DFT results

r2SCAN+rVV10 gives a SiBCP(01-11) slab (P3m1) (remark: may be polar) a surface energy of 2.60 J/m².

r2SCAN+U predicts that the (10-1) surface of Cu3Al4O8 (P21/c) has a surface energy of 1.26 J/m².

r2SCAN+rVV10 gives a PtRuP₈F₂₄(13-41) slab (R3m) (remark: perhaps lowered by a distortion) a surface energy of 0.09 J/m².

r2SCAN predicts that the (01-12) surface of Ca2Y2CuAu3Si4 (P-3m1) has a surface energy of 1.18 J/m².

r2SCAN predicts that a SrO₂(20-25) slab (P3₁21) (remark: perhaps lowered by a distortion) has a surface energy of 0.52 J/m².

r2SCAN predicts that an ordered Ba₀.₅Sr₀.₅O₂(110) slab (P4/mmm) (remark: perhaps lowered by a distortion) has a surface energy of 0.47 J/m².

r2SCAN gives a Bi₂Ge₂O₇(331) slab (Fd-3m) (remark: may be polar) a surface energy of 0.72 J/m².

r2SCAN+rVV10 predicts that a BaMg₂Bi₂(001) slab (I4/mmm) has a surface energy of 0.53 J/m².

r2SCAN+U+rVV10 predicts that a FeAs₂O₄(201) slab (P4₂/mbc) has a surface energy of 0.56 J/m².

r2SCAN gives a SrSc₃HfInCON(010) slab (Cmcm) a surface energy of 0.35 J/m².

r2SCAN predicts that a Cu₅InSi₂Se₈(-111) slab (P1) has a surface energy of 0.38 J/m².

r2SCAN predicts that a PbHf₇Zr₈O₃₂(100) slab (I-42m) has a surface energy of 2.10 J/m².

PBEsol predicts that the (01-12) surface of NaY2S3 (P-3m1) has a surface energy of 0.57 J/m².

r2SCAN predicts that the (001) surface of Hf9AlSi4 (Fmmm) (another cut) has a surface energy of 1.94 J/m².

r2SCAN predicts that an IrPd₈Au₃Sn₁₂(031) slab (P2/m) has a surface energy of 0.89 J/m².

r2SCAN gives a Zn₂PdO₄(113) slab (P4₁22) (remark: may be polar) a surface energy of 1.62 J/m².

r2SCAN+rVV10 predicts that a wurtzite AlP(10-13) slab (P6₃mc) has a surface energy of 1.31 J/m².

r2SCAN gives the (11-26) surface of RbPb26Se26F (R3m) (remark: perhaps lowered by a distortion) a surface energy of 0.30 J/m².

r2SCAN+rVV10 predicts that an AcWN₃(11-23) slab (R3c) (remark: may be polar) has a surface energy of 1.89 J/m².

r2SCAN gives a Ba₁₀CuB₅N₁₂(100) slab (I-42m) (remark: may be polar) a surface energy of 0.80 J/m².

r2SCAN predicts that a Hf₅Zr₄N₁₀(0001) slab (P6₃/mmc) has a surface energy of 0.29 J/m².

r2SCAN+rVV10 predicts that an ordered In₀.₅Ga₀.₅Te(0001) slab (R3m) has a surface energy of 0.24 J/m².

r2SCAN gives the (221) surface of Si3O3N2 (Cmc21) (remark: may be polar) a surface energy of 2.41 J/m².

r2SCAN predicts that a TlBa₂Ga₃Te₂Se₆(011) slab (P2/m) has a surface energy of 0.22 J/m².